amorphous InGaZnO_x (In/Ga/Zn molar ratio 1/4/1), O atom (neighbours Ga at 1.82 Å (which has 4 O), Zn at 1.87 Å (4 O), Zn at 1.95 Å (4 O)), defect-free, quenched sample 6, rearranged to a lower form, 1 eV broadening, energy scale calibrated to ZnO's measured peak
functional: LAK with a full core hole on r2SCAN geometries
remark: such values missed their lab check; a learned potential made the glass
onset of the O K-edge absorption (where the cross-section reaches 0.25 Mb): 532.21 eV
centroid of the O K-edge absorption (over 528 to 548 eV): 538.30 eV
peak energy of the O K-edge absorption (the only peak): 535.8 eV

a-In-Zn-O (cation ratio In:Zn = 1:2), O atom (neighbours Zn at 2.07 Å (which has 3 O), Zn at 2.07 Å (4 O), Zn at 2.11 Å (5 O), Zn at 2.13 Å (5 O), Zn at 2.32 Å (5 O); 2.67 Å from the defect) at an O vacancy (charge 0; the missing O was bonded to 4 Zn; nearest metals Zn at 1.4 Å, Zn at 1.6 Å, Zn at 1.7 Å, Zn at 2.3 Å and Zn at 3.1 Å), 1 eV broadening, energy scale calibrated to ZnO's measured peak
functional: r2SCAN with a full core hole
remark: such values missed their lab check; a learned potential made the glass
onset of the O K-edge absorption (where the cross-section reaches 0.25 Mb): 531.50 eV
centroid of the O K-edge absorption (over 528 to 548 eV): 538.24 eV
peak energy of the O K-edge absorption (1st of 4 peaks): 533.9 eV
peak energy of the O K-edge absorption (2nd of 4 peaks): 537.2 eV
peak energy of the O K-edge absorption (3rd of 4 peaks): 542.0 eV
peak energy of the O K-edge absorption (4th of 4 peaks): 546.5 eV

amorphous InGaZnO_x (In/Ga/Zn molar ratio 2/1/1), O atom (neighbours Zn at 1.91 Å (which has 4 O), In at 2.09 Å (5 O), In at 2.16 Å (6 O), Ga at 2.31 Å (4 O); 2.34 Å from the defect) at an O vacancy (charge 0; the missing O was bonded to 1 In, 1 Ga and 2 Zn; nearest metals In at 1.5 Å, Ga at 1.8 Å, Zn at 1.8 Å, Zn at 2.8 Å and Ga at 3.7 Å), 1 eV broadening, energy scale calibrated to ZnO's measured peak
functional: LAK with a full core hole on r2SCAN geometries
remark: such values missed their lab check; a learned potential made the glass
onset of the O K-edge absorption (where the cross-section reaches 0.25 Mb): 531.39 eV
centroid of the O K-edge absorption (over 528 to 548 eV): 538.45 eV
peak energy of the O K-edge absorption (1st of 4 peaks): 533.6 eV
peak energy of the O K-edge absorption (2nd of 4 peaks): 535.3 eV
peak energy of the O K-edge absorption (3rd of 4 peaks): 539.2 eV
peak energy of the O K-edge absorption (4th of 4 peaks): 546.3 eV

a-Ga-Zn-O (cation ratio Ga:Zn = 2:1), O atom (neighbours Ga at 1.86 Å (which has 4 O), Ga at 1.87 Å (4 O), Ga at 1.90 Å (5 O)), defect-free, quenched sample 6, 1 eV broadening, energy scale calibrated to ZnO's measured peak
functional: r2SCAN with a full core hole
remark: such values missed their lab check; a learned potential made the glass
onset of the O K-edge absorption (where the cross-section reaches 0.25 Mb): 533.18 eV
centroid of the O K-edge absorption (over 528 to 548 eV): 538.74 eV
peak energy of the O K-edge absorption (1st of 2 peaks): 534.6 eV
peak energy of the O K-edge absorption (2nd of 2 peaks): 537.9 eV

a-In-Ga-O (cation ratio In:Ga = 1:5), O atom (neighbours Ga at 1.85 Å (which has 4 O), Ga at 1.93 Å (5 O), Ga at 1.96 Å (5 O)), defect-free, quenched sample 1, 1 eV broadening, energy scale calibrated to ZnO's measured peak
functional: LAK with a full core hole on r2SCAN geometries
remark: such values missed their lab check; a learned potential made the glass
onset of the O K-edge absorption (where the cross-section reaches 0.25 Mb): 532.58 eV
centroid of the O K-edge absorption (over 528 to 548 eV): 539.06 eV
peak energy of the O K-edge absorption (1st of 3 peaks): 534.2 eV
peak energy of the O K-edge absorption (2nd of 3 peaks): 541.8 eV
peak energy of the O K-edge absorption (3rd of 3 peaks): 544.3 eV

a-Ga-Zn-O (cation ratio Ga:Zn = 5:1), O atom (of a hydroxyl; neighbours Ga at 1.84 Å (which has 4 O), Ga at 1.95 Å (5 O); H at 0.977 Å; 0.98 Å from the defect) at interstitial H (charge +1; as a hydroxyl; nearest metals Ga at 2.4 Å, Ga at 2.4 Å, Ga at 2.8 Å, Zn at 2.9 Å and Ga at 3.0 Å), 1 eV broadening, energy scale calibrated to ZnO's measured peak
functional: r2SCAN with half a core hole
remark: such values missed their lab check; a learned potential made the glass
onset of the O K-edge absorption (where the cross-section reaches 0.25 Mb): 534.79 eV
centroid of the O K-edge absorption (over 528 to 548 eV): 540.73 eV
peak energy of the O K-edge absorption (1st of 3 peaks): 539.0 eV
peak energy of the O K-edge absorption (2nd of 3 peaks): 542.5 eV
peak energy of the O K-edge absorption (3rd of 3 peaks): 547.0 eV

amorphous InGaZnO_x (In/Ga/Zn molar ratio 10/1/1), O atom (neighbours Zn at 1.96 Å (which has 4 O), In at 2.15 Å (5 O), In at 2.27 Å (6 O), In at 2.33 Å (6 O); 2.14 Å from the defect) at an O vacancy (charge +2; the missing O was bonded to 2 In and 2 Zn; nearest metals Zn at 2.2 Å, In at 2.3 Å, In at 2.5 Å, Zn at 2.5 Å and In at 3.4 Å), 1 eV broadening, energy scale calibrated to ZnO's measured peak
functional: r2SCAN with a full core hole
remark: such values missed their lab check; a learned potential made the glass
onset of the O K-edge absorption (where the cross-section reaches 0.25 Mb): 531.17 eV
centroid of the O K-edge absorption (over 528 to 548 eV): 538.15 eV
peak energy of the O K-edge absorption (1st of 4 peaks): 532.9 eV
peak energy of the O K-edge absorption (2nd of 4 peaks): 534.8 eV
peak energy of the O K-edge absorption (3rd of 4 peaks): 536.9 eV
peak energy of the O K-edge absorption (4th of 4 peaks): 538.6 eV

amorphous In-Ga-Zn oxide (In:Ga:Zn = 4:1:1), O atom (neighbours Ga at 1.86 Å (which has 5 O), Ga at 1.89 Å (5 O), In at 2.23 Å (6 O), In at 2.29 Å (6 O)), defect-free, quenched sample 1, 1 eV broadening, energy scale calibrated to ZnO's measured peak
functional: r2SCAN with half a core hole
remark: such values missed their lab check; a learned potential made the glass
onset of the O K-edge absorption (where the cross-section reaches 0.25 Mb): 533.01 eV
centroid of the O K-edge absorption (over 528 to 548 eV): 539.23 eV
peak energy of the O K-edge absorption (1st of 3 peaks): 535.2 eV
peak energy of the O K-edge absorption (2nd of 3 peaks): 538.6 eV
peak energy of the O K-edge absorption (3rd of 3 peaks): 540.2 eV

amorphous In-Ga oxide (In:Ga = 1:1), O atom (neighbours Ga at 2.00 Å (which has 4 O), In at 2.15 Å (5 O), In at 2.24 Å (6 O), In at 2.39 Å (6 O); 2.19 Å from the defect) at an O vacancy (charge +2; the missing O was bonded to 1 In and 3 Ga; nearest metals Ga at 2.2 Å, Ga at 2.3 Å, Ga at 2.3 Å, In at 2.7 Å and Ga at 3.0 Å), 1 eV broadening, energy scale calibrated to ZnO's measured peak
functional: r2SCAN with a full core hole
remark: such values missed their lab check; a learned potential made the glass
onset of the O K-edge absorption (where the cross-section reaches 0.25 Mb): 531.56 eV
centroid of the O K-edge absorption (over 528 to 548 eV): 538.47 eV
peak energy of the O K-edge absorption (1st of 3 peaks): 532.9 eV
peak energy of the O K-edge absorption (2nd of 3 peaks): 536.3 eV
peak energy of the O K-edge absorption (3rd of 3 peaks): 540.2 eV

low-density a-InGaZnO$_4$ (ρ = 4.75 g/cm³), O atom (of a hydroxyl; neighbours In at 2.13 Å (which has 5 O), In at 2.14 Å (6 O); H at 0.965 Å; 0.96 Å from the defect) at interstitial H (charge +1; as a hydroxyl; nearest metals In at 2.6 Å, In at 2.7 Å, Zn at 3.0 Å, Zn at 3.6 Å and Zn at 3.8 Å), 1 eV broadening, energy scale calibrated to ZnO's measured peak
functional: r2SCAN with half a core hole
remark: such values missed their lab check; a learned potential made the glass
onset of the O K-edge absorption (where the cross-section reaches 0.25 Mb): 533.46 eV
centroid of the O K-edge absorption (over 528 to 548 eV): 539.90 eV
peak energy of the O K-edge absorption (1st of 4 peaks): 536.2 eV
peak energy of the O K-edge absorption (2nd of 4 peaks): 538.4 eV
peak energy of the O K-edge absorption (3rd of 4 peaks): 542.0 eV
peak energy of the O K-edge absorption (4th of 4 peaks): 545.3 eV

a-In-Ga-O (cation ratio In:Ga = 1:2), O atom (neighbours Ga at 1.85 Å (which has 4 O), In at 2.09 Å (6 O), In at 2.14 Å (5 O)), defect-free, quenched sample 1, 1 eV broadening, energy scale calibrated to ZnO's measured peak
functional: r2SCAN with half a core hole
remark: such values missed their lab check; a learned potential made the glass
onset of the O K-edge absorption (where the cross-section reaches 0.25 Mb): 532.10 eV
centroid of the O K-edge absorption (over 528 to 548 eV): 538.77 eV
peak energy of the O K-edge absorption (1st of 2 peaks): 533.5 eV
peak energy of the O K-edge absorption (2nd of 2 peaks): 537.9 eV

am-Ga$_2$O$_3$, O atom (neighbours Ga at 1.83 Å (which has 4 O), Ga at 1.85 Å (5 O), Ga at 1.89 Å (5 O)), defect-free, quenched sample 7, 1 eV broadening, energy scale calibrated to ZnO's measured peak
functional: r2SCAN with a full core hole
remark: such values missed their lab check; a learned potential made the glass
onset of the O K-edge absorption (where the cross-section reaches 0.25 Mb): 533.04 eV
centroid of the O K-edge absorption (over 528 to 548 eV): 539.58 eV
peak energy of the O K-edge absorption (1st of 3 peaks): 534.4 eV
peak energy of the O K-edge absorption (2nd of 3 peaks): 537.0 eV
peak energy of the O K-edge absorption (3rd of 3 peaks): 547.0 eV

a-In-Zn-O (cation ratio In:Zn = 1:3), O atom (neighbours Zn at 1.91 Å (which has 3 O), In at 2.11 Å (6 O), Zn at 2.13 Å (4 O), Zn at 2.18 Å (4 O); 2.73 Å from the defect) at an O vacancy (charge +2; the missing O was bonded to 4 Zn; nearest metals Zn at 1.5 Å, Zn at 1.9 Å, Zn at 2.8 Å, Zn at 2.9 Å and Zn at 3.0 Å), 1 eV broadening, energy scale calibrated to ZnO's measured peak
functional: LAK with a full core hole on r2SCAN geometries
remark: such values missed their lab check; a learned potential made the glass; includes a lasting rearrangement of the glass
onset of the O K-edge absorption (where the cross-section reaches 0.25 Mb): 531.72 eV
centroid of the O K-edge absorption (over 528 to 548 eV): 538.08 eV
peak energy of the O K-edge absorption (1st of 2 peaks): 534.1 eV
peak energy of the O K-edge absorption (2nd of 2 peaks): 544.2 eV

a-Ga-Zn-O (cation ratio Ga:Zn = 1:5), O atom (neighbours Ga at 1.87 Å (which has 4 O), Ga at 1.90 Å (4 O), Ga at 1.92 Å (4 O)), defect-free, quenched sample 7, 1 eV broadening, energy scale calibrated to ZnO's measured peak
functional: r2SCAN with a full core hole
remark: such values missed their lab check; a learned potential made the glass
onset of the O K-edge absorption (where the cross-section reaches 0.25 Mb): 532.63 eV
centroid of the O K-edge absorption (over 528 to 548 eV): 538.80 eV
peak energy of the O K-edge absorption (1st of 3 peaks): 534.4 eV
peak energy of the O K-edge absorption (2nd of 3 peaks): 540.1 eV
peak energy of the O K-edge absorption (3rd of 3 peaks): 544.0 eV

amorphous InGaZnO_x (In/Ga/Zn molar ratio 1/1/2), O atom (of a hydroxyl; neighbours Zn at 2.03 Å (which has 4 O), Zn at 2.11 Å (5 O), In at 2.18 Å (6 O); H at 0.983 Å; 0.98 Å from the defect) at interstitial H (charge +1; as a hydroxyl; nearest metals In at 2.5 Å, Zn at 2.5 Å, Zn at 2.5 Å, Ga at 2.9 Å and In at 3.2 Å), 1 eV broadening, energy scale calibrated to ZnO's measured peak
functional: r2SCAN with half a core hole
remark: such values missed their lab check; a learned potential made the glass
onset of the O K-edge absorption (where the cross-section reaches 0.25 Mb): 533.89 eV
centroid of the O K-edge absorption (over 528 to 548 eV): 539.91 eV
peak energy of the O K-edge absorption (1st of 2 peaks): 536.1 eV
peak energy of the O K-edge absorption (2nd of 2 peaks): 538.4 eV

a-In-Ga-O (cation ratio In:Ga = 2:1), O atom (neighbours In at 2.06 Å (which has 6 O), In at 2.06 Å (7 O), In at 2.08 Å (6 O)), defect-free, quenched sample 7, 1 eV broadening, energy scale calibrated to ZnO's measured peak
functional: r2SCAN with half a core hole
remark: such values missed their lab check; a learned potential made the glass
onset of the O K-edge absorption (where the cross-section reaches 0.25 Mb): 531.29 eV
centroid of the O K-edge absorption (over 528 to 548 eV): 538.62 eV
peak energy of the O K-edge absorption (1st of 5 peaks): 532.9 eV
peak energy of the O K-edge absorption (2nd of 5 peaks): 534.8 eV
peak energy of the O K-edge absorption (3rd of 5 peaks): 537.2 eV
peak energy of the O K-edge absorption (4th of 5 peaks): 538.7 eV

amorphous InGaZnO_x (In/Ga/Zn molar ratio 3/1/1), O atom (neighbours In at 2.08 Å (which has 4 O), In at 2.26 Å (4 O), In at 2.26 Å (6 O); 2.29 Å from the defect) at an O vacancy (charge 0; the missing O was bonded to 4 In; nearest metals In at 1.8 Å, In at 1.9 Å, In at 2.3 Å, In at 2.8 Å and Zn at 3.8 Å), 1 eV broadening, energy scale calibrated to ZnO's measured peak
functional: LAK with a full core hole on r2SCAN geometries
remark: such values missed their lab check; a learned potential made the glass; the structure isn't a minimum in HSE06; includes a lasting rearrangement of the glass
onset of the O K-edge absorption (where the cross-section reaches 0.25 Mb): 529.68 eV
centroid of the O K-edge absorption (over 528 to 548 eV): 537.97 eV
peak energy of the O K-edge absorption (1st of 4 peaks): 530.3 eV
peak energy of the O K-edge absorption (2nd of 4 peaks): 532.5 eV
peak energy of the O K-edge absorption (3rd of 4 peaks): 534.4 eV
peak energy of the O K-edge absorption (4th of 4 peaks): 538.9 eV

amorphous In-Ga-Zn oxide (In:Ga:Zn = 1:3:6), O atom (neighbours Ga at 1.84 Å (which has 4 O), Ga at 1.89 Å (4 O), Zn at 2.01 Å (5 O)), defect-free, quenched sample 5, 1 eV broadening, energy scale calibrated to ZnO's measured peak
functional: r2SCAN with a full core hole
remark: such values missed their lab check; a learned potential made the glass
onset of the O K-edge absorption (where the cross-section reaches 0.25 Mb): 532.24 eV
centroid of the O K-edge absorption (over 528 to 548 eV): 538.56 eV
peak energy of the O K-edge absorption (1st of 2 peaks): 537.9 eV
peak energy of the O K-edge absorption (2nd of 2 peaks): 542.1 eV

amorphous InGaZnO_x (In/Ga/Zn molar ratio 2/1/2), O atom (neighbours Ga at 1.95 Å (which has 5 O), Zn at 1.96 Å (4 O), Zn at 2.00 Å (4 O), In at 2.10 Å (4 O)), defect-free, quenched sample 7, 1 eV broadening, energy scale calibrated to ZnO's measured peak
functional: r2SCAN with a full core hole
remark: such values missed their lab check; a learned potential made the glass
onset of the O K-edge absorption (where the cross-section reaches 0.25 Mb): 532.21 eV
centroid of the O K-edge absorption (over 528 to 548 eV): 538.70 eV
peak energy of the O K-edge absorption (1st of 2 peaks): 535.3 eV
peak energy of the O K-edge absorption (2nd of 2 peaks): 538.8 eV

a-In-Zn-O (cation ratio In:Zn = 1:1), O atom (neighbours Zn at 1.97 Å (which has 4 O), In at 2.07 Å (6 O), Zn at 2.08 Å (4 O), In at 2.31 Å (6 O)), defect-free, quenched sample 5, 1 eV broadening, energy scale calibrated to ZnO's measured peak
functional: r2SCAN with a full core hole
remark: such values missed their lab check; a learned potential made the glass
onset of the O K-edge absorption (where the cross-section reaches 0.25 Mb): 531.73 eV
centroid of the O K-edge absorption (over 528 to 548 eV): 538.09 eV
peak energy of the O K-edge absorption (1st of 2 peaks): 534.6 eV
peak energy of the O K-edge absorption (2nd of 2 peaks): 537.0 eV

a-Ga-Zn-O (cation ratio Ga:Zn = 1:2), O atom (neighbours Ga at 1.87 Å (which has 4 O), Zn at 1.95 Å (4 O), Zn at 2.01 Å (4 O), Zn at 2.05 Å (4 O)), defect-free, quenched sample 1, 1 eV broadening, energy scale calibrated to ZnO's measured peak
functional: r2SCAN with half a core hole
remark: such values missed their lab check; a learned potential made the glass
onset of the O K-edge absorption (where the cross-section reaches 0.25 Mb): 532.86 eV
centroid of the O K-edge absorption (over 528 to 548 eV): 539.01 eV
peak energy of the O K-edge absorption (1st of 2 peaks): 538.2 eV
peak energy of the O K-edge absorption (2nd of 2 peaks): 541.8 eV

a-Ga-Zn-O (cation ratio Ga:Zn = 1:1), O atom (of a hydroxyl; neighbours Ga at 1.90 Å (which has 5 O), Zn at 2.02 Å (4 O); H at 0.973 Å; 0.97 Å from the defect) at interstitial H (charge +1; as a hydroxyl; nearest metals Ga at 2.4 Å, Ga at 2.4 Å, Zn at 2.5 Å, Zn at 2.6 Å and Zn at 2.9 Å), 1 eV broadening, energy scale calibrated to ZnO's measured peak
functional: r2SCAN with a full core hole
remark: such values missed their lab check; a learned potential made the glass
onset of the O K-edge absorption (where the cross-section reaches 0.25 Mb): 533.75 eV
centroid of the O K-edge absorption (over 528 to 548 eV): 539.78 eV
peak energy of the O K-edge absorption (1st of 2 peaks): 535.8 eV
peak energy of the O K-edge absorption (2nd of 2 peaks): 539.6 eV

amorphous InGaZnO_x (In/Ga/Zn molar ratio 3/2/1), O atom (neighbours Zn at 1.86 Å (which has 4 O), In at 2.07 Å (5 O), In at 2.09 Å (5 O); 1.98 Å from the defect) at an O vacancy (charge +2; the missing O was bonded to 2 In, 1 Ga and 1 Zn; nearest metals In at 2.5 Å, Zn at 2.5 Å, In at 2.6 Å, Ga at 3.1 Å and Ga at 3.1 Å), 1 eV broadening, energy scale calibrated to ZnO's measured peak
functional: LAK with a full core hole on r2SCAN geometries
remark: such values missed their lab check; a learned potential made the glass
onset of the O K-edge absorption (where the cross-section reaches 0.25 Mb): 531.71 eV
centroid of the O K-edge absorption (over 528 to 548 eV): 538.24 eV
peak energy of the O K-edge absorption (1st of 3 peaks): 533.9 eV
peak energy of the O K-edge absorption (2nd of 3 peaks): 536.6 eV
peak energy of the O K-edge absorption (3rd of 3 peaks): 543.1 eV

amorphous In-Ga-Zn oxide (In:Ga:Zn = 4:2:3), O atom (neighbours Zn at 2.01 Å (which has 5 O), In at 2.15 Å (5 O), In at 2.22 Å (6 O), In at 2.24 Å (5 O)), defect-free, quenched sample 5, 1 eV broadening, energy scale calibrated to ZnO's measured peak
functional: r2SCAN with half a core hole
remark: such values missed their lab check; a learned potential made the glass
onset of the O K-edge absorption (where the cross-section reaches 0.25 Mb): 531.52 eV
centroid of the O K-edge absorption (over 528 to 548 eV): 538.50 eV
peak energy of the O K-edge absorption (1st of 3 peaks): 533.3 eV
peak energy of the O K-edge absorption (2nd of 3 peaks): 539.1 eV
peak energy of the O K-edge absorption (3rd of 3 peaks): 542.0 eV